DFT results

Task: estimate the PBEsol on r2SCAN geometries result for one impact of a neutral 15 eV Ar atom on adsorbate-free GaN(10-10) (0 K slab, normal-incidence trajectory whose line lies 1.79 Å from N at the top and 1.80 Å from Ga 0.3 Å under the top, taken at the projectile's force maximum) (remark: not checked against measurements; one trajectory, not a mean).
Answer: system potential energy measured from that of the unperturbed target and the free projectile 9.40 eV

Q: What does PBEsol on r2SCAN geometries give for one impact of a neutral 25 eV Xe atom on a-SiO<sub>2</sub> with F (reconstructed) (impinging along the normal, aimed 0.1 Å from the highest Si, with the line 0.89 Å from an F atom 0.8 Å over the top and 0.10 Å from an Si atom 0.4 Å under the top, surface at 0 K, at maximum projectile force) (remark: not checked against measurements; one trajectory, not a mean; a learned potential made the glass)?
A: The system potential energy measured from that of the unperturbed target and the free projectile is 10.14 eV.

Q: What does r2SCAN+rVV10 on r2SCAN geometries give for one impact of a neutral 50 eV Ar atom on β-Si3N4(0001) with 6.0 F and 6.0 NH per nm² (incident along the normal, aimed at a point 0.1 Å from the highest Si atom, on a line that passes 0.93 Å from F 1.1 Å above the top and 0.10 Å from Si 0.1 Å below the top, slab at 0 K, at the moment of the greatest force on the projectile) (remark: not checked against measurements; one trajectory, not a mean)?
A: The system potential energy measured from that of the unperturbed target and the free projectile is 18.77 eV.

Task: estimate the RPBE on r2SCAN geometries result for one impact of a neutral 75 eV Ar atom on Cl-terminated Si(100)-(2×1) (one Cl per dimer atom) (incidence 0° from the normal, target 0.1 Å from the outermost atom, Cl, straight path 0.10 Å from Cl elevated 1.9 Å above the top and 0.67 Å from Si at the top, T<sub>slab</sub> = 0 K, at the projectile's maximum-force instant) (remark: not checked against measurements; one trajectory, not a mean).
Answer: system potential energy measured from that of the unperturbed target and the free projectile 38.70 eV

Task: estimate the PBEsol on r2SCAN geometries result for one impact of a neutral 25 eV Ar atom on initially bare W(110) after adding 14.2 F per nm² (0° incidence, aim 0.1 Å from the highest W atom, line of flight 1.27 Å from F at +1.6 Å and 1.48 Å from F at +1.6 Å relative to the top, T<sub>slab</sub> = 0 K, at the peak of the force on the projectile) (remark: not checked against measurements; one trajectory, not a mean).
Answer: system potential energy measured from that of the unperturbed target and the free projectile 13.39 eV

Q: What does r2SCAN+rVV10 on r2SCAN geometries give for one impact of a neutral 75 eV Ar atom on pristine ruthenium (0001) surface (perpendicular incidence, impact site 0.1 Å from the centre of the largest hollow among the top atoms, path missing one top Ru by 1.46 Å and another top Ru by 1.58 Å, slab temperature 0 K, at the time of peak projectile force) (remark: not checked against measurements; one trajectory, not a mean)?
A: The system potential energy measured from that of the unperturbed target and the free projectile is 44.72 eV.

Q: What does r2SCAN give for one impact of a neutral 25 eV Ar atom on bare amorphous Al2O3 (incident along the normal, aimed at a point 0.1 Å from the middle of the widest gap between the top atoms, on a line that passes 0.60 Å from O 1.6 Å below the top and 1.78 Å from Al 1.7 Å below the top, slab at 0 K, at the moment of the greatest force on the projectile) (remark: not checked against measurements; one trajectory, not a mean; a learned potential made the glass)?
A: The system potential energy measured from that of the unperturbed target and the free projectile is 8.43 eV.

Q: What does PBEsol on r2SCAN geometries give for one impact of a neutral 50 eV Ar atom on adsorbate-free TiN(100) (incident along the normal, aimed at a point 0.1 Å from the highest Ti atom, on a line that passes 0.10 Å from Ti 0.2 Å below the top and 0.10 Å from N 2.2 Å below the top, slab at 0 K, at the moment of the greatest force on the projectile) (remark: not checked against measurements; one trajectory, not a mean)?
A: The system potential energy measured from that of the unperturbed target and the free projectile is 29.17 eV.

Q: What does r2SCAN give for one impact of a neutral 50 eV Kr atom on fluorinated monoclinic HfO2(-111), with 18.3 F per nm² (incident along the normal, on a line that passes 1.14 Å from F 1.0 Å above the top and 1.30 Å from Hf 0.5 Å below the top, slab at 0 K, at the moment of the greatest force on the projectile) (remark: not checked against measurements; one trajectory, not a mean)?
A: The system potential energy measured from that of the unperturbed target and the free projectile is 20.73 eV.

Task: estimate the r2SCAN+rVV10 on r2SCAN geometries result for one impact of a neutral 25 eV Ar atom on free h-BN monolayer in vacuum (incident along the normal, on a line that passes 0.71 Å from B at the top and 0.73 Å from N at the top, slab at 0 K, at the moment of the greatest force on the projectile) (remark: not checked against measurements; one trajectory, not a mean).
Answer: system potential energy measured from that of the unperturbed target and the free projectile 11.76 eV

Task: estimate the PBEsol on r2SCAN geometries result for one impact of a neutral 15 eV Ar atom on slab of Si<sub>0.5</sub>Ge<sub>0.5</sub>(100)-(2×1) with one Cl at each end of every surface dimer (incidence 0° from the normal, target 0.1 Å from the outermost atom, Cl, straight path 0.10 Å from Cl elevated 2.0 Å above the top and 0.75 Å from Ge at the top, T<sub>slab</sub> = 0 K, at the projectile's maximum-force instant) (remark: not checked against measurements; one trajectory, not a mean).
Answer: system potential energy measured from that of the unperturbed target and the free projectile 7.86 eV

Task: estimate the RPBE on r2SCAN geometries result for one impact of a neutral 25 eV Cl atom on self-standing graphene sheet (normal incidence, impact line 1.10 Å from one top C atom and 1.11 Å from another top C atom, slab at 0 K, at peak force on the projectile) (remark: not checked against measurements; one trajectory, not a mean).
Answer: system potential energy measured from that of the unperturbed target and the free projectile 13.96 eV

Task: estimate the RPBE on r2SCAN geometries result for one impact of a neutral 35 eV Ar atom on adsorbate-free MgO(100) (incident along the normal, aimed at a point 0.1 Å from the highest Mg atom, on a line that passes 0.10 Å from Mg at the top and 0.09 Å from O 2.1 Å below the top, slab at 0 K, at the moment of the greatest force on the projectile) (remark: not checked against measurements; one trajectory, not a mean).
Answer: system potential energy measured from that of the unperturbed target and the free projectile 16.22 eV